HSE gives a neutral tungsten vacancy defect in a sheet of tungsten disulfide (36-atom cell) a computed HOMO-LUMO gap of 0.798 eV.
GLLB-SC gives InSc2N3 (Immm) a computed smallest direct gap of 3.255 eV.
GGA-PBEsol gives a neutral indium antisite on the lithium site in In2CuLiTe4 (I-4) (under +2% of biaxial strain in the (001) plane, 32-atom cell) an average outward displacement of the defect's nearest neighbors of 0.171 Å and a largest atomic shift in the host crystal of 0.172 Å.
In experiments on LiCl (Fm-3m), the band gap is 9.5 eV (rock-salt, approximate). GW (G0W0 from PBE) predicts that rocksalt lithium chloride has a computed electronic band gap of 8.76 eV.
GGA-PBE predicts that GaGe17Si6 (P1) has a computed HOMO-LUMO gap of 0.000 eV.
PBE0@PBE predicts that a neutral tellurium vacancy defect (site 3 of 4) in ordered W0.25Mo0.75Te2 (Pmm2) (24-atom cell) has a computed max. energy gap near EF of 1.230 eV and a computed HOMO-LUMO gap of 1.230 eV.
Experimentally, Au (fcc, Fm-3m) has a mean surface energy of 1.4 J/m². PET-OMat-S (machine-learned potential) gives the (0001) surface of hcp Au (P63/mmc) (12.0 Å film) a surface energy σ of 0.61 J/m^2.
GGA-PBEsol predicts that a neutral silicon vacancy defect (next to 4 Mo, 5 Si and 1 W) in Mo2WSi6 (C222) (36-atom cell) has an average outward displacement of the defect's nearest neighbors of -0.056 Å and a largest atomic shift in the host crystal of 0.183 Å.
GGA-PBEsol predicts that a neutral Ga-on-Se antisite in a sheet of GaSe (32-atom cell) (remark: doubtful) has a CBM depth below vacuum of 4.50 eV.
GGA-PBE predicts that the zincblende aluminum arsenide (110) surface (8.1 Å film) has a surface energy σ of 0.70 J/m^2.
GGA-PBEsol gives the WTa2N3 (10-10) surface (P-62m) (13.4 Å film) an average DOS within approximately ±0.2 eV of the Fermi level of 0.386 states/eV per atom.
GGA-PBEsol predicts that the nickel germanide (010) surface (Pmmn) (10.1 Å film) has a work function φ of 4.66 eV.
In the lab, LiNbO3 (R3c) shows a formation enthalpy of -1365.2 kJ/mol (hexagonal, 298 K). SevenNet-0+D3(BJ) (machine-learned potential) gives ferroelectric LiNbO3 (R3c) a formation enthalpy of -2.55 eV per atom.
GGA-PBE gives the (11-20) surface of MgZnO2 (P3m1) (9.9 Å film) an IP of 5.72 eV.
rVV10 predicts that arsenic replacing tellurium (site 2 of 4) in beta-molybdenum ditelluride (12.5% As) has an average DOS within approximately ±0.4 eV of the Fermi level of 0.416 states/eV per atom.
revPBE predicts that the InTl (11-20) surface (R-3m) (8.7 Å film) has an average DOS within approximately ±0.2 eV of the Fermi level of 0.598 states/eV per atom.
GGA-PBEsol gives InGaAu2S6 (P1) a V/N of 22.0 Å3/atom.
vdW-DF-C09 gives Bi substituting for Se (site 2 of 6) in TaNbSSe3 (P3m1) (1 in 18) an average DOS within approximately ±0.4 eV of the Fermi level of 0.634 states/eV per atom.
revPBE+D3(BJ) predicts that a sheet of BiSbSeTe2 (R3m) (1 layer) has a computed smallest direct gap of 1.196 eV.
RPBE+D3 predicts that a sheet of antimony tribromide (C2/m) (2 layers) has an IP of 6.25 eV.
PET-OMat-S (machine-learned potential) gives the PdIrGe2 (010) surface (Pmc21) (18.6 Å film) a surface energy σ of 1.32 J/m^2.
SevenNet-l3i5 (machine-learned potential) gives TiHf7C5 (Cm) a formation enthalpy of -0.81 eV per atom.
In experiments on Ti2LiO4 (Fd-3m), a = 8.405 Å (spinel, 300 K). GGA-PBEsol predicts that spinel Ti2LiO4 has an a-axis lattice constant of 8.358 Å.
BLYP predicts that the GeSc2SeTe3 (100) surface (Imm2) (8.7 Å film) has a computed smallest direct gap of 0.587 eV.